Simulation summary

According to DFT (r2SCAN), substitutional selenium next to an oxygen interstitial defect (Se_Si–Oᵢ) in diamond cubic silicon (Fd3̄m) (total magnetic moment 0 μB for q = +2 and 1 μB for q = +1) (remark: such values missed their lab check) has a reorganisation energy λ for q = +2, starting at the q = +1 equilibrium geometry of 0.04 eV, a Huang–Rhys factor on the q = +2 potential energy surface, starting from the q = +1 structure of 1.5, an effective vibrational energy ħΩ of the charge +2 state along the +2/+1 configuration coordinate of 27 meV, a reorganisation energy λ for q = +1, starting at the q = +2 equilibrium geometry of 0.04 eV, a Huang–Rhys factor on the q = +1 potential energy surface, starting from the q = +2 structure of 1.5 and an effective vibrational energy ħΩ of the charge +1 state along the +2/+1 configuration coordinate of 26 meV.
According to HISS, fluorine incorporated on the oxygen sublattice (FO) in polar orthorhombic hafnium oxide (Pca2₁) (O site, CN = 3 (Hf), d_avg = 2.10 Å, M = 0 μB (q = +1), 1 μB (q = 0)) (remark: one charge is never the lowest (negative U); from an extrapolated curve; such values missed their lab check) has a reorganisation energy λ for q = 0, starting at the q = +1 equilibrium geometry of 0.95 eV and a Huang–Rhys factor on the q = 0 potential energy surface, starting from the q = +1 structure of 25.
According to DD-r2SCAN, Sb on N's site in beta-Si3N4 (P63/m) (on the N site with 3 Si neighbours at a mean 1.74 Å, net spin 1 μB at charge -1 and 0 μB at charge -2, in a metastable form at charge -2) (remark: it has rearranged away from the named sites; one charge is never the lowest (negative U); such values missed their lab check) has a reorganisation energy λ for q = -1, starting at the q = -2 equilibrium geometry of 1.70 eV, a Huang–Rhys factor on the q = -1 potential energy surface, starting from the q = -2 structure of 30, an effective vibrational energy ħΩ of the charge -1 state along the -1/-2 configuration coordinate of 53 meV, a reorganisation energy λ for q = -2, starting at the q = -1 equilibrium geometry of 1.49 eV, a Huang–Rhys factor on the q = -2 potential energy surface, starting from the q = -1 structure of 23 and an effective vibrational energy ħΩ of the charge -2 state along the -1/-2 configuration coordinate of 61 meV.